DFT results

1. (112̄0) V₂S₃ surface (#167), film 11.2 angstroms in thickness: r²SCAN calculated energy band gap 0.0 eV
2. Cd₄SeS₂Te (#8): LAK (remark: doubtful) directionally averaged hole effective mass (harmonic mean) 0.371 m₀
3. Ta3Nb2VN3 (Cm): MS2 (remark: doubtful: it includes the strain energy of another functional's geometry) ΔH_f -1.0 eV atom⁻¹
4. (010) MoIr₅ surface (#12), film 7.7 angstroms in thickness: N12 calculated energy band gap 0.0 eV
5. InGa5N4As2 (Cm), neutral N-on-As antisite (next to 3 Ga and 1 In), 36-atom cell, from the pure elements: PET-OMAD-S (machine-learned potential) E_form -0.9 eV
6. (100) Pd₂GeSi surface (#4), film 4.9 angstroms in thickness: GGA-PBEsol density of states within about 0.2 eV of the Fermi energy 0.320 states/eV per atom
7. Mo3Al4 (I4/mmm): r²SCAN unit cell dimension a 3.200 Å, c-axis length 20.75 Å, mass density 6.183 g/cc, average nearest-neighbor distance ⟨d_NN⟩ 2.684 Å, average distance between Mo and its 14 nearest neighbours 2.875 Å
8. KRhSe2 (R3m), (11-20) surface, 5.7 Å film: WC (remark: doubtful: it includes the strain energy of another functional's geometry) surface formation energy 0.7 J/m^2
9. B₅P₂AsSb₂ (#5), substitutional Bi on the Sb site, 1 out of 8: mBEEF (remark: doubtful: it includes the strain energy of another functional's geometry) substitutional energy 1.2 eV
10. (110) Fr₂ScInCl₆ surface (#225), film 15.4 angstroms in thickness: r²SCAN surface formation energy 0.1 J/m^2
11. Zr₅ZnSn₃ (#193), substitutional Al on the Zn site, 1 out of 4: r2SCAN+SOC density of states within about 0.4 eV of the Fermi energy 0.656 states/eV per atom
12. Ge₇SiC₄ (#156), neutral Ge antisite on the C site (site 1 of 4), 36-atom supercell, referenced to the pure elements: HSE (remark: doubtful: it includes the strain energy of another functional's geometry) E_form -0.8 eV
13. CdCo₂F₆ (#162), substitutional Ga on the Co site, 1 out of 6: HSE12s (remark: doubtful: the moment doesn't fit the electron count, so bands are partly filled on this k-mesh) calculated largest E_g near the Fermi energy 4.638 eV, calculated occupied-unoccupied gap 0.000 eV, total spin magnetic moment of the cell 15 μB, largest local magnetic moment (spin contribution) 2.819 μB
14. Ba2SrReO6 (R-3): PBE0-1/3 (remark: doubtful) calculated largest E_g near the Fermi energy 2.888 eV
15. NaFeO6I (P312), (11-20) surface, 10.0 Å film: PBEsol+U VBM depth below vacuum 6.5 eV
16. LuFe₄B (#191): GGA-PBEsol density of states within about 0.4 eV of the Fermi energy 0.864 states/eV per atom, spin polarization P close to the Fermi level -18.19 %, largest local magnetic moment (spin contribution) 2.264 μB